Simulation summary

LC-ωPBE-D3(BJ)/SMD//B3LYP-D4 predicts that the wet-etch step in which HF in water breaks the Ge-Sn bond of the GeSn cluster model GeF3-SnH3 (associative pathway, 3 additional explicit waters, etchant concentration 1 mol/L) (remark: this method missed its lab check) has a Gibbs energy of the fourth intermediate relative to the separated reactants (with the bond broken and a new group on the center, 25 °C) of 188.0 kJ/mol and a Gibbs free energy of the product complex relative to the separated reactants at 25 °C of 19.9 kJ/mol. ωB97M-V/C-PCM//B3LYP-D4 predicts that Si-N bond scission by aqueous HF in Si(NH2)2F-NHSiH3 (a model cluster for Si3N4) (associative pathway, 2 additional explicit waters, etchant concentration 1 mol/L) (remark: this method missed its lab check) has a free energy of the adduct INT4 relative to the isolated reactants at 25 °C of -39.2 kJ/mol and a Gibbs free energy of the product complex relative to the separated reactants at 25 °C of -99.1 kJ/mol. ωB97M-V/SMD//B3LYP-D4 predicts that the H2O2-induced oxidation in water of the In–P linkage in an In(OH)2(H2O)–PH2 cluster representing InP (3 extra explicit H2O, [etchant] = 1 M, multistep oxidation pathway) (remark: this method missed its lab check; includes the metal's uptake of water; the metal may hold too few waters) has a Gibbs energy of the fourth intermediate relative to the separated reactants (with the bond whole and a new group other than water on the metal after the oxidant has split, 25 °C) of -326.2 kJ/mol, a free energy of TS5 (2 H transfers) relative to isolated reactants at 25 °C of -289.9 kJ/mol, a Gibbs energy of the fifth intermediate relative to the separated reactants (with the bond whole and a new group other than water on the metal after the oxidant has split, 25 °C) of -298.1 kJ/mol, a relative free energy of TS6 (In-P scission, 25 °C, isolated reactants = 0) of -275.4 kJ/mol and a Gibbs free energy of the product complex relative to the separated reactants at 25 °C of -343.8 kJ/mol. ωB97M-V/SMD//B3LYP-D4 gives aqueous-phase Si-O bond scission by H3PO4 in the SiGe oxide model cluster SiF3-OGe(OH)3 (associative pathway, 3 additional explicit waters, etchant concentration 1 mol/L) (remark: this method missed its lab check) a free energy of the adduct INT4 relative to the isolated reactants at 25 °C of 26.2 kJ/mol, a Gibbs free energy of the fifth transition state (Si–O bond cleavage) relative to the separated reactants at 25 °C of 36.8 kJ/mol and a Gibbs free energy of the product complex relative to the separated reactants at 25 °C of 25.4 kJ/mol.